Calculated properties

gaseous CHFClBr, name: bromochlorofluoromethane by CCSD(T)//ωB97X-D3(BJ) -> VIE 11.14 eV, adiabatic ionisation potential (AIP) 10.80 eV
(0001) face of 4H-SiC with every outermost silicon atom terminated by a single OH, etch step (*C)3Si(OH) + HF(g) + H2O(g) → (*C)2SiF(OH) + *CH + H2O(g) (HF breaking the Si-C back bond, with H2O as the proton's relay), 0.98 nm² slab model by rev-vdW-DF2//r²SCAN+rVV10 (remark: r2SCAN+rVV10 missed its lab check on barriers; on the hexagonally stacked one of this polytype's two terraces) -> barrier height ΔE‡ above the adsorbed pre-reaction complex 3.68 eV, TS energy relative to isolated reactants 2.71 eV, E(TS) − E(adsorbed products) 1.42 eV
gas-phase dissociation Sn(OH)(dmamp) → Sn(dmamp) + OH, dmamp: 1-dimethylamino-2-methyl-2-propoxo by PBE0-D3(BJ)//ωB97X-D3(BJ) (remark: not checked against measurements) -> dissociation energy at 0 K 4.01 eV
Si (space group Fd-3m), ordered alloy with Ge substituting for 1 of 16 Si atoms, neutral Si15Ge supercell, space group F-43m, (111)[11-2] shear, all other stress components relaxed by RPBE -> Cauchy shear stress at 1.4% shear strain 0.74 GPa, Cauchy shear stress at 3.5% shear strain 1.81 GPa, Cauchy shear stress at 7% shear strain 3.42 GPa, Cauchy shear stress at 10.5% shear strain 4.78 GPa, Cauchy shear stress at 14% shear strain 5.84 GPa, Cauchy shear stress at 17.5% shear strain 6.60 GPa
amorphous In-Ga oxide (In:Ga = 1:2), O atom (bonded to 1 In and 2 Ga; 3.94 Å from the defect) at an O vacancy holding one H (charge +1; as H on metal; the missing O was bonded to 4 Ga; nearest metals Ga at 1.8 Å, Ga at 2.0 Å, Ga at 2.2 Å, Ga at 2.2 Å and Ga at 3.3 Å) by LAK on r²SCAN geometries (remark: such values missed their lab check; a learned potential made the glass) -> ¹⁷O quadrupole coupling constant (C_Q) 4.80 MHz
gaseous HSCH2CH2SH, name: 1,2-ethanedithiol by CCSD(T)//ωB97X-D3(BJ) (remark: not checked against measurements; the ion is at best metastable) -> electron affinity (adiabatic, anion in loosely held pieces) -0.25 eV, vertical electron detachment energy of the weakly bound anionic fragment complex 2.95 eV
a bilayer of H-MoSTe (S-Mo-Te from the bottom) on WSe2 in AbA CbC stacking, sites lettered from the bottom, anions in capitals, strained to a common lattice by DFT-LDA (remark: not checked against measurements) -> computed electronic band gap 0.29 eV
H-terminated Si(001)-(2×1), reaction Si3H8(g) + H* → Si2H5* + SiH4(g) (exchange with a surface group; the molecule's Si atom gives one of its own H atoms to the leaving group, and takes the surface's) at a surface Ge atom next to Ge, lateral cell area of 2.36 nm² by ωB97M-V//r²SCAN+rVV10 with a CCSD(T) cluster correction (remark: not checked against measurements) -> adsorption energy prior to reaction, negative for binding -0.62 eV, reaction energy ΔE, separated reactants → separated products -0.63 eV, energy change from separated reactants to products still adsorbed on the surface -0.89 eV, energy of desorption of the gaseous product 0.26 eV
fluorine incorporated in place of oxygen in an amorphous oxide of In, Ga and Zn in the atomic ratio 1:4:1, O site originally coordinated by three Ga atoms at 1.88, 1.89 and 2.00 Å by HISS (remark: a learned potential made the glass; not checked against measurements; one site in one model; may include the glass's own relaxation; the ion has left its site, so it's more like an interstitial near a neutral vacancy; includes a lasting rearrangement of the glass) -> (+1/−1) defect level below the bottom of the conduction band -0.06 eV
low-density amorphous InGaZnO4 (5.24 g/cm³), O atom (bonded to 1 In, 1 Ga and 2 Zn; 2.53 Å from the defect) at an O vacancy holding one H (charge +1; as H on metal; the missing O was bonded to 2 Ga and 1 Zn; nearest metals Ga at 1.8 Å, Zn at 2.0 Å, Ga at 2.7 Å, Zn at 3.1 Å and Zn at 3.6 Å) by r2SCAN meta-GGA (remark: not checked against measurements; a learned potential made the glass; without the cell's charged background, about 0.2 eV higher per unit of positive charge; with the core hole its sign may differ) -> initial-state O 1s core-level binding energy shift relative to the O average in the defect-free film 0.56 eV, initial-state chemical shift of the O 1s XPS binding energy from the same atom's defect-free value 0.44 eV
amorphous In-Ga-Zn oxide (In:Ga:Zn = 4:1:1), O atom (bonded to 3 In and 1 Zn at 2.00 to 2.41 Å), defect-free, quenched sample 3 by HSE06 on r²SCAN geometries (remark: such values missed their lab check; a learned potential made the glass) -> ¹⁷O quadrupole coupling constant (C_Q) -1.00 MHz
the reaction HCN* → CN* + H* on Si/Ti-terminated C54-TiSi2(131) (axes a < b < c) by RPBE//rev-vdW-DF2 (remark: not checked against measurements; the surface itself rearranges) -> reaction energy relative to isolated adsorbed species, without coadsorbate interactions 0.23 eV
wurtzite AlN with Cr on 8.33% of the cation sites, stress-free, one quasi-random Al44Cr4N48 cell, uniform polarization reversal through the layered hexagonal structure by r2SCAN meta-GGA (remark: the same calculation in r2SCAN+rVV10 missed its lab check; an electronic state is unsure; real films switch at far lower fields) -> intrinsic coercive field from the maximum slope of the switching path, forward 24.3 MV/cm, backward-switching intrinsic Ec, from the steepest gradient of the energy–polarization path 24.6 MV/cm
surface dissociation step Al(C2H5)2Br* + * → Al(C2H5)2* + Br* on Al/Sc-terminated Al3Sc(111) by rev-vdW-DF2 (remark: this method missed its lab check; an earlier saddle may be higher; no saddle was found on the path; the top lies below the separated reactants or products) -> ΔE_max of the proposed path vs. adsorbed reactant -0.05 eV, Ea,app along the proposed path (gas-phase reactant as reference) -1.78 eV
Si36O75H6 model of amorphous SiO2 with a 1:6 OH-to-Si ratio, one triplet O2 molecule, at one cell's bottleneck, in a ring of 10 Si and 10 O atoms, centred 2.28 Å from the nearest atom of the undisturbed glass, closest contact O to O 2.58 Å, at the transition state by r²SCAN+rVV10 (remark: the glass is a bond-switching model; the search can miss sites where the gas takes an electron or reacts) -> maximum guest harmonic frequency in the frozen-host approximation 1630 cm⁻¹, guest harm. vib. freq. (2nd highest, glass fixed) 250 cm⁻¹, 3rd highest harmonic frequency from the guest-only partial Hessian 210 cm⁻¹, 4th highest harmonic frequency of the guest (host atoms fixed) 90 cm⁻¹, 5th highest harmonic frequency of the guest (host atoms fixed) 80 cm⁻¹
L12 PdCu3 (space group Pm-3m) by r2SCAN meta-GGA (remark: not checked against measurements) -> Pd-s fraction of the projected DOS at the Fermi energy 4 %, percentage Pd p character of the projected density of states at the Fermi level 4 %, Pd d-orbital share of the PDOS at EF 13 %, Cu-s fraction of the projected DOS at the Fermi energy 31 %, percentage Cu p character of the projected density of states at the Fermi level 9 %, Cu d-orbital share of the PDOS at EF 39 %